Q: What does r²SCAN give for Au2In2Bi (P-3m1, trigonal)?
A: The electronic density of states near the Fermi level (within about 0.4 eV) is 0.393 states/eV per atom.

Task: estimate the EAM (force field) result for MoCo3Pt4 (I4/mmm).
Answer: B0 235 GPa

Task: estimate the HSE result for Ti2TaMoCu2 (P4mm, tetragonal) ((1,1) superlattice).
Answer: calculated bandgap 0.0 eV

Task: estimate the GGA-PBEsol result for ordered Hf0.5Zr0.5NiAuAl (P3m1, trigonal) ((1,1) superlattice).
Answer: formation enthalpy -0.6 eV/atom

Task: estimate the GGA-PBEsol result for NbVC2 (Pmmm) (3 + 3 superlattice).
Answer: B0 318 GPa

Task: estimate the WC result for La2CoNi (P-6m2, hexagonal) ((4,4) superlattice) (remark: doubtful).
Answer: net magnetization 0.1 μB/atom

Task: estimate the r²SCAN result for WPt2Pd2 (C2/m).
Answer: length of lattice vector a 8.753 Å, b-axis length 3.881 Å, c-axis lattice parameter 6.175 Å, ρ 17.35 g/cm3, mean nearest-neighbor separation 2.714 Å and lattice angle β of the conventional cell 134.1 degrees

Task: estimate the PET-OMat-S (machine-learned potential) result for Sr2Au (Fm-3m).
Answer: ν_VRH 0.393

Q: What does GGA-PBEsol give for Ni3Cu (C2/m, monoclinic)?
A: The net magnetization is 0.4 μB/atom.

Q: What does r²SCAN give for CrRh5 (P4/mmm, tetragonal)?
A: The electronic density of states near the Fermi level (within about 0.4 eV) is 1.161 states/eV per atom.

Task: estimate the GGA-PBEsol result for ordered InSe0.5S0.5 (P4/mmm, tetragonal) ((1,1) superlattice).
Answer: ΘD (elastic) 216.3 K

Task: estimate the HISS result for Ag2B (P63/mmc).
Answer: calculated bandgap 0.0 eV

Task: estimate the PET-MAD-S 1.6 (machine-learned potential) result for Mg2TaPt3 (P4/mmm).
Answer: B0 131 GPa

Task: estimate the r2SCAN-L result for Co2PtAl3 (P4/mmm, tetragonal) (remark: doubtful: it includes the strain energy of another functional's geometry).
Answer: formation enthalpy -0.7 eV/atom

Q: What does r²SCAN give for Hf3Nb3Si2 (R-3, rhombohedral) ((2,2) superlattice)?
A: The formation enthalpy is -0.3 eV/atom.

Q: What does rVV10 give for Fe3Pd4Ni (I4/mmm, tetragonal)?
A: The formation enthalpy is 0.0 eV/atom.